{"compound": "rhombohedral CaEu₂V₂O₈", "space_group": "No. 166", "method": "r²SCAN", "mean Bader basin volume (Ca) [Å³]": 12.9, "mean Bader basin volume (Eu) [Å³]": 16.7, "mean Bader basin volume (V) [Å³]": 7.3, "mean Bader basin volume (O) [Å³]": 14.2}
{"compound": "Ta5Ga3", "space_group": "I4/mcm", "method": "r²SCAN", "mean Bader basin volume (Ta) [Å³]": 16.8, "mean Bader basin volume (Ga) [Å³]": 16.4}
{"compound": "rhombohedral Y₃ZrNi₈", "space_group": "No. 160", "method": "r²SCAN", "mean Bader basin volume (Y) [Å³]": 14.2, "mean Bader basin volume (Zr) [Å³]": 14.7, "mean Bader basin volume (Ni) [Å³]": 14.9}
{"compound": "monoclinic K₂BaZn₂O₄", "space_group": "No. 12", "method": "r²SCAN", "mean Bader basin volume (K) [Å³]": 21.3, "mean Bader basin volume (Ba) [Å³]": 23.6, "mean Bader basin volume (Zn) [Å³]": 13.7, "mean Bader basin volume (O) [Å³]": 17.1}
{"compound": "Na3Mn2PuSe6", "space_group": "C2/m", "method": "r²SCAN", "mean Bader basin volume (Na) [Å³]": 9.6, "mean Bader basin volume (Mn) [Å³]": 12.1, "mean Bader basin volume (Pu) [Å³]": 20.0, "mean Bader basin volume (Se) [Å³]": 34.4}
{"compound": "orthorhombic Sc₂CoNiGa", "space_group": "No. 44", "method": "r²SCAN", "mean Bader basin volume (Sc) [Å³]": 11.3, "mean Bader basin volume (Co) [Å³]": 18.7, "mean Bader basin volume (Ni) [Å³]": 18.2, "mean Bader basin volume (Ga) [Å³]": 18.6}
{"compound": "trigonal Mg₂SnF₆", "space_group": "No. 162", "method": "r²SCAN", "mean Bader basin volume (Mg) [Å³]": 4.5, "mean Bader basin volume (Sn) [Å³]": 20.0, "mean Bader basin volume (F) [Å³]": 15.5}
{"compound": "tetragonal LaScPd₆", "space_group": "No. 123", "method": "r²SCAN", "mean Bader basin volume (La) [Å³]": 17.9, "mean Bader basin volume (Sc) [Å³]": 10.1, "mean Bader basin volume (Pd) [Å³]": 18.1}